Task: estimate the DFT (PBEsol) result for the (010) surface plane of ordered GeSe0.5Te0.5 (space group Cm) (4.0 Å film).
Answer: ionisation energy 4.59 eV

Task: estimate the rVV10 result for an ultrathin sheet of GdSI (space group Pmmn) (1 layer).
Answer: ionisation energy 6.57 eV

Q: What does hybrid DFT (HSE06) give for the (11-20) surface of BaZrPd2Sb2 (space group P-3m1) (4.6 Å film)?
A: The ionisation energy is 4.35 eV.

Q: What does DFT (r2SCAN) give for the (11-20) surface of Pb2STe (space group R3m) (12.8 Å film)?
A: The ionisation energy is 4.83 eV.

Q: What does DFT (r2SCAN) give for the (010) surface plane of α-lithium azide (9.9 Å film)?
A: The ionisation energy is 6.08 eV.

Q: What does TASK give for the (001) surface of BeTlCl3 (space group C2/m) (10.5 Å film)?
A: The ionisation energy is 7.52 eV.

Task: estimate the DFT (PBEsol) result for the (110) surface of TiSnS4 (space group Imma) (5.0 Å film).
Answer: ionisation energy 6.01 eV

Q: What does MS-B86bl give for the (001) surface plane of Mg2NF (space group I41/amd) (5.0 Å film)?
A: The ionisation energy is 3.71 eV.

Task: estimate the DFT (PBEsol) result for the (010) surface of LaO2 (space group Amm2) (5.6 Å film).
Answer: ionisation energy 4.75 eV

Q: What does DFT (r2SCAN) give for the (10-10) surface of YPo (space group Fm-3m) (5.1 Å film)?
A: The ionisation energy is 3.64 eV.

Q: What does SCAN give for the (10-10) surface plane of NaIrS2 (space group P-3m1) (12.6 Å film)?
A: The ionisation energy is 4.77 eV.

Q: What does hybrid DFT (HSE06) give for the (101) surface plane of Zn2GeTe4 (space group I-42m) (5.3 Å film)?
A: The ionisation energy is 5.80 eV.

Task: estimate the HSE06+D3(BJ) result for an ultrathin sheet of Zr2SSeTe2 (space group Pm) (4 layers).
Answer: ionisation energy 5.07 eV

Q: What does AM05 give for the (110) surface plane of ordered InTe0.5S0.5 (space group Pmn21) (9.4 Å film)?
A: The ionisation energy is 4.90 eV.

Task: estimate the TASK result for the (001) surface plane of aluminum niobate (space group P2/c) (4.9 Å film).
Answer: ionisation energy 7.02 eV

Q: What does DFT (r2SCAN) give for the (100) surface plane of potassium monophosphide (space group P212121) (9.0 Å film)?
A: The ionisation energy is 2.54 eV.

Q: What does hybrid DFT (HSE06) give for the (010) surface plane of ordered Sn0.75Ge0.25O2 (space group Immm) (9.9 Å film)?
A: The ionisation energy is 8.29 eV.

Q: What does DFT (PBEsol) give for the (010) surface of Pt3SSe3Te2 (space group Cm) (3.9 Å film)?
A: The ionisation energy is 4.81 eV.

Q: What does hybrid DFT (HSE06) give for the (11-20) surface of LaLuO3 (space group P3m1) (3.7 Å film)?
A: The ionisation energy is 5.41 eV.

Task: estimate the DFT (r2SCAN) result for the (010) surface plane of Sr2ScNbO6 (space group P21/c) (5.7 Å film).
Answer: ionisation energy 5.08 eV

Task: estimate the DFT (r2SCAN) result for the (001) surface plane of LiBaGaP2 (space group C2/m) (8.3 Å film).
Answer: ionisation energy 3.17 eV

Task: estimate the HSE12 result for the (101) surface plane of magnesium indium selenide (space group I-42m) (10.3 Å film).
Answer: ionisation energy 6.74 eV

In experiments on MoTe2 (P63/mmc), the ionisation energy is 4.9 eV ((0001) face, photoemission).
Task: estimate the DFT-LDA result for an ultrathin sheet of molybdenum ditelluride (space group P-6m2) (2 layers).
Answer: ionisation energy 5.11 eV

Q: What does HSEsol give for the (11-20) surface plane of Sr2FeAuO6 (space group R-3) (5.6 Å film) (remark: not the ground state; doubtful: this k-mesh is coarse for a metal)?
A: The ionisation energy is 6.25 eV.

Q: What does r2SCAN+rVV10 give for the (010) surface of BiGaO3 (space group Pmc21) (11.8 Å film)?
A: The ionisation energy is 5.48 eV.

Task: estimate the DFT (r2SCAN) result for the (010) surface plane of LiFeAl2O6 (space group C2/m) (16.8 Å film) (remark: not the ground state).
Answer: ionisation energy 6.56 eV

Q: What does hybrid DFT (HSE06) give for the (001) surface plane of ordered LiTe0.5S1.5 (space group P21/c) (11.5 Å film)?
A: The ionisation energy is 5.98 eV.

Task: estimate the DFT (PBEsol) result for the (100) surface plane of Rb4IrO4 (space group I4/m) (12.2 Å film) (remark: not the ground state).
Answer: ionisation energy 1.52 eV

Q: What does MS-PBEl give for a (11-20) film of Ga4BP4Sb (about 8 Å thick (on the ordered crystal's own axes), with As for the outermost P)?
A: The ionisation energy is 4.71 eV.

Q: What does TM give for the (100) surface plane of strontium selenite (space group Pnma) (12.5 Å film)?
A: The ionisation energy is 5.62 eV.

Task: estimate the hybrid DFT (HSE06) result for the (100) surface plane of ordered PbSe0.5Te0.5 (space group I41/amd) (6.3 Å film).
Answer: ionisation energy 4.74 eV

Q: What does DFT (PBEsol) give for the (11-20) surface of CsRbO (space group R3m) (4.1 Å film)?
A: The ionisation energy is 2.06 eV.